N$_2$H$_4$(ads) → 2 NH$_2$(ads) on Mo(321) with 6.3 preadsorbed Br atoms per nm² (in-plane cell area 1.11 nm²) was studied in rev-vdW-DF2 (remark: not checked against measurements), where its reaction energy relative to isolated adsorbed species, without coadsorbate interactions equals -2.74 eV.
The etch step *OH + *OH → *O + H2O(g) (H2O forming from OH and a neighbouring OH; once the site has reacted with 2 HBr) on clean bixbyite Y$_2$O$_3$(111) surface (simulation cell of 1.94 nm²) was studied in HSE06-D3(BJ)//r2SCAN+rVV10 (remark: not checked against measurements; the initial surface may have a lower form), where its reaction energy for infinitely separated products equals 3.45 eV and its energy change to the adsorbed products prior to desorption equals 2.13 eV.
The reaction F* + BF2* → BF3 (ligand's removal by a reducing agent's fragment; following BF3 → BF2* + F*; the grafted B is bonded to one Al of the surface) on unpassivated Al(111) surface (A = 1.10 nm² per surface cell) was studied in rev-vdW-DF2//r2SCAN+rVV10 (remark: not checked against measurements), where its reaction energy ΔE$_r$ to the isolated products equals -0.11 eV and its ΔE$_r$ to the adsorbed product state, prior to desorption equals 0.00 eV.
Within HSE06-D3(BJ)//r2SCAN+rVV10 with a ωB97M-V cluster correction, the etch step (*Ge)3GeBr + NH3(g) → (*Ge)3Ge(NH2) + HBr(g) (NH3 replacing Br) on Ge(111) with a full layer of Br, one on each top Ge atom (surface area of 1.25 nm² per cell) (remark: not checked against measurements; other bonds change too) is found to have a ΔE (separated reactants → separated products) of 0.82 eV, an energy change from the separated reactants to the products as adsorbed, desorption not included of 0.55 eV and a product desorption energy of 0.27 eV.
Within rev-vdW-DF2//r2SCAN+rVV10, the reaction Me* → CH2* + H* (ligand's decomposition on a metal; following CH4 → Me* + H) on unpassivated Rh(111) surface (A = 0.99 nm² per surface cell) (remark: not checked against measurements; its electronic state is in doubt; r2SCAN+rVV10's magnetism here may be an artefact; the initial surface has a lower form) is found to have a net energy change on reaction, ΔE of -0.21 eV.
Within r2SCAN+rVV10//rev-vdW-DF2, the splitting of surface-bound HI into hydrogen and iodine adatoms on the (0001) face of ruthenium already carrying 2.9 PF$_3$ per square nanometer (in-plane cell area 1.02 nm²) (remark: not checked against measurements) is found to have a reaction energy relative to isolated adsorbed species, without coadsorbate interactions of -2.30 eV.
Within RPBE//r2SCAN+rVV10, the reaction Ga(C2H5)3(g) + H* → Ga(C2H5)2* + C2H6(g) (exchange with a surface group; the molecule's C atom bonds to the surface group's H atom, and the rest of the molecule stays on the surface) at a surface Al atom on AlN(0001):H (H on 3 of every 4 surface atoms, 1.00 nm² slab cell) (remark: not checked against measurements; other bonds change too) is found to have an energy of the separated products relative to the separated reactants of -1.60 eV, an E$_{rxn}$ with the gaseous product still adsorbed, relative to the separated reactants of -1.39 eV and a desorption energy of the gaseous product of -0.21 eV.
Within rev-vdW-DF2, the reaction SiCl2F* → SiClF* + Cl* on Si/Ti-terminated C54-TiSi2(131) (axes a < b < c) (remark: not checked against measurements) is found to have a reaction energy relative to isolated adsorbed species, without coadsorbate interactions of -0.74 eV.
the elementary step CH$_3$OH* → CH$_3$O* + H* on Ir(211) precovered with 1.6 cyclopentadienyl groups per nm² (in-plane cell area 1.82 nm²) was studied in RPBE//rev-vdW-DF2 (remark: not checked against measurements), where its reaction energy relative to isolated adsorbed species, without coadsorbate interactions equals -0.71 eV.
the reaction CH2CN* → CHCN* + H* on Al-terminated NiAl(100) was studied in rev-vdW-DF2 (remark: not checked against measurements), where its reaction energy relative to isolated adsorbed species, without coadsorbate interactions equals 0.27 eV.
Within HSE06-D3(BJ)//r2SCAN+rVV10, the reaction AlMe2* → AlMe* + Me* (further dissociation; following AlMe3 → AlMe2* + Me*; the grafted Al is bonded to two Si of the surface) on bare p(2×2)-reconstructed Si(100) with tilted dimers (in-plane supercell area of 1.18 nm²) (remark: not checked against measurements) is found to have a total-energy change on reaction of -0.80 eV and a reaction energy (to the product, at the best site found) of -1.26 eV.
the reaction Hf(N(CH3)2)2(NH3)(Cp)* → Hf(N(CH3)2)(NH3)(Cp)* + N(CH3)2* on Hf/N-terminated HfN(100) was studied in RPBE//rev-vdW-DF2 (remark: this method puts whole depositions too far uphill), where its reaction energy relative to isolated adsorbed species, without coadsorbate interactions equals -0.49 eV.
Within HSE06-D3(BJ)//r2SCAN+rVV10, the ligand transfer F* + Al(C2H5)3 → C2H5* + AlF(C2H5)2, which hands C2H5 to a top Al atom (originally bonded to 6 F) on 6-coordinate surface site on α-AlF$_3$(01-12) (surface area of 1.92 nm² per cell) (remark: not checked against measurements; the product has a lower form) is found to have a reaction energy from the most strongly bound state found to the separated products of 3.03 eV.
Within r2SCAN+rVV10, the reaction Ga-O + CH3OH → Ga-OCH3 + H-O of one molecule with one Ga-O bond in amorphous InGaZnO4 (at one 1.84 Å bond picked for a low transition state, with the attacked Ga bonded to 4 O, and the leaving O to 3 Ga at angles of 114° and 152° to the bond) (remark: this method missed its lab check on reaction energies; a learned potential made the glass; other bonds change too; the search is unsure in glasses with a metal; the attacked bond doesn't fully break) is found to have an energy of reaction from the separated gas molecule and glass, negative when energetically favored of 0.46 eV.
the reaction CH3CHNH* → CH3CNH* + H* on Pt(111) was studied in r2SCAN+rVV10//rev-vdW-DF2 (remark: not checked against measurements), where its reaction energy relative to isolated adsorbed species, without coadsorbate interactions equals -0.46 eV.
The reaction Se-Se + H2O → Se-OH + H-Se of one molecule with one Se-Se bond in non-crystalline As$_2$Se$_3$ (at a representative 2.36 Å bond whose attacked Se binds 1 Se and 1 As and whose leaving Se binds 1 Se and 1 As at 108° to the bond) was studied in rev-vdW-DF2 on r2SCAN+rVV10 geometries (remark: the same calculation in r2SCAN+rVV10 missed its lab check on reaction energies; a learned potential made the glass), where its energy of reaction from the separated gas molecule and glass, negative when energetically favored equals 1.17 eV.
Within optB88-vdW//rev-vdW-DF2, SiH$_3$CH$_3$* → CH$_3$* + SiH$_3$* on Ni/Si-terminated NiSi(111) with 2.6 Si/nm² preadsorbed (in-plane cell area 1.16 nm²) (remark: not checked against measurements) is found to have a reaction energy relative to isolated adsorbed species, without coadsorbate interactions of -0.74 eV.
CH$_3$CH(CH$_2$)CH$_3$* → CH$_3$C(CH$_2$)CH$_3$* + H* on Al-terminated θ-CuAl$_2$(001) with 8.2 N/nm² preadsorbed (in-plane cell area 1.46 nm²) was studied in r2SCAN+rVV10//rev-vdW-DF2 (remark: not checked against measurements; the surface itself rearranges; the layer rearranges into a higher form than its reference, and a lower one may exist; the layer rearranges into a lower form than its reference; the layer has a lower arrangement that the search missed; the search may have missed a lower arrangement of the layer; may include a further rebuilding of the surface), where its reaction energy relative to isolated adsorbed species, without coadsorbate interactions equals -0.16 eV.
the dissociation of adsorbed AlH(CH$_3$)$_2$F into adsorbed AlH(CH$_3$)$_2$ and F on the Al/Ru-terminated RuAl(110) surface was studied in r2SCAN+rVV10//rev-vdW-DF2 (remark: this method puts whole depositions too far uphill; the slab's lower magnetic state isn't used), where its reaction energy relative to isolated adsorbed species, without coadsorbate interactions equals 0.05 eV.
the reaction Al(Me-amd)Cl2* → AlCl2* + Me-amd* on Al/Cu-terminated η2-CuAl(001) (axes b < c < a) (Me-amd: N,N'-dimethylacetamidinate) was studied in optB88-vdW//rev-vdW-DF2 (remark: this method puts whole depositions too far uphill), where its reaction energy relative to isolated adsorbed species, without coadsorbate interactions equals -0.06 eV.
Within PBE0-D3(BJ) on r2SCAN+rVV10 geometries, the reaction Mg-O + HF → Mg-F + H-O of one molecule with one Mg-O bond in non-crystalline CaMgSi$_2$O$_6$ (one 1.92-Å bond chosen as typical, the Mg under attack bonded to 4 O, the departing O to 1 Si, 1 Mg and 1 Ca at 128° and 133° to that bond) (remark: the same calculation in r2SCAN+rVV10 missed its lab check on reaction energies; a learned potential made the glass; other bonds change too; the search is unsure in glasses with a metal; the molecule falls apart with no barrier; the attacked bond doesn't fully break) is found to have an energy of reaction from the separated gas molecule and glass, negative when energetically favored of -0.31 eV.
The etch step (*O)SiF3 + HCl(g) + NH3(g) → *OH + NH3(g) + SiClF3(g) (HCl breaking the last Si-O back bond, with NH3 as the proton's relay; once the site has reacted with 1 HF) on α-quartz SiO$_2$(0001) with a geminal silanol density of 9.7 nm⁻² (simulation cell of 1.44 nm²) was studied in rev-vdW-DF2//r2SCAN+rVV10 (remark: not checked against measurements), where its ΔE$_{rxn}$ with reactants and products at infinite separation equals 0.16 eV, its energy of reaction from infinitely separated reactants to surface-bound products prior to desorption equals -0.30 eV and its product desorption energy (total for both gas molecules) equals 0.46 eV.
Within HSE06-D3(BJ)//r2SCAN+rVV10 with a ωB97M-V cluster correction, the etch step H(g) → H (on the site's neighbour Ge), with the surface's Ge-Ge parted (the first reaction of H• near the Ge-Ge back bond of (*Ge)(*Si)(*SiH)GeH) on H-terminated Si$_{0.5}$Ge$_{0.5}$(100)-(2×1) with one H per dimer atom (near the site: one Ge that starts bonded to Si at 2.38, Ge at 2.44, Ge at 2.44 and Ge at 2.46 Å, 1.22 nm² cell) (remark: not checked against measurements; one random arrangement of the alloy) is found to have an energy of reaction (infinitely separated reactants to product) of -1.01 eV.
Within r2SCAN+rVV10//rev-vdW-DF2, dissociation of adsorbed SiICH3 into SiCH3* and I* on Si-terminated Mo5Si3(110) (remark: not checked against measurements) is found to have a reaction energy relative to isolated adsorbed species, without coadsorbate interactions of -0.74 eV.